Computed values

ε-ditungsten carbide, lead dopant on a tungsten site, 1 in 18
functional: r2SCAN+SOC
density of states within about 0.4 eV of the Fermi level: 0.475 states/eV per atom

cubic Fe4MnW (space group F-43m, #216), bismuth dopant on a tungsten site, 1 in 4
functional: N12
density of states within about 0.4 eV of the Fermi level: 1.207 states/eV per atom
spin polarisation near the Fermi level: -11.67 %
net spin moment of the cell: 35.96 μB
largest spin moment on one atom: 2.880 μB

triclinic SnGe11 (space group P1, #1), aluminum dopant on a germanium site (site 9 of 11), 1 in 33
functional: optPBE-vdW
density of states within about 0.4 eV of the Fermi level: 0.129 states/eV per atom

tetragonal RhLaSiN (space group P4/nmm, #129)
functional: r2SCAN+D3(BJ)-ATM
density of states within about 0.4 eV of the Fermi level: 0.332 states/eV per atom

tetragonal Ir2BaBP (space group I4mm, #107), carbon dopant on a boron site, 1 in 5
functional: vdW-DF-C09
density of states within about 0.4 eV of the Fermi level: 0.282 states/eV per atom

monoclinic Ir6MoTa5 (space group Cm, #8), close pair
functional: SCAN+rVV10
density of states within about 0.4 eV of the Fermi level: 0.671 states/eV per atom

monoclinic Ga8Pt5NiSr2 (space group Cm, #8), middle pair
functional: HISS
density of states within about 0.4 eV of the Fermi level: 0.322 states/eV per atom

TaIr2Ga (space group P4/mmm), neutral Ta vacancy, 32-atom cell
functional: DFT (r2SCAN)
density of states within about 0.4 eV of the Fermi level: 0.402 states/eV per atom

Mg2Ge (space group P31m), Pb substituting for Mg (4-fold site), 1 in 18
functional: HISS
density of states within about 0.4 eV of the Fermi level: 0.205 states/eV per atom

orthorhombic Ir3Cr2B5 (space group Imm2, #44), neutral iridium antisite on the chromium site, 50-atom cell
functional: DFT (r2SCAN)
density of states within about 0.4 eV of the Fermi level: 0.469 states/eV per atom

tetragonal Ti5Te4 (space group I4/m, #87), gadolinium dopant on a titanium site (12-fold site), 1 in 15
functional: DFT (PBEsol)
density of states within about 0.4 eV of the Fermi level: 0.852 states/eV per atom
spin polarisation near the Fermi level: -2.28 %
net spin moment of the cell: 7.654 μB
largest spin moment on one atom: 7.058 μB

YPd9In2 (space group P4/mmm), Cu substituting for Pd (site 4 of 4), 1 in 18
functional: DFT (PBEsol)
density of states within about 0.4 eV of the Fermi level: 0.615 states/eV per atom

orthorhombic IrTa (space group Pmma, #51)
functional: hybrid DFT (HSE06)
density of states within about 0.4 eV of the Fermi level: 0.619 states/eV per atom

2H-niobium disulfide (space group P63/mmc, #194), fluorine dopant on a sulfur site, 1 in 16
functional: BEEF-vdW
remark: doubtful: the cells may differ in a second way, such as a distortion that only some of them made, so their differences needn't come from the stated change
density of states within about 0.4 eV of the Fermi level: 0.627 states/eV per atom

tetragonal RhCoTi4 (space group P4/mmm, #123)
functional: WC
density of states within about 0.4 eV of the Fermi level: 0.871 states/eV per atom

tetragonal NbTa2Si2 (space group P4/mbm, #127)
functional: SOGGA
density of states within about 0.4 eV of the Fermi level: 0.555 states/eV per atom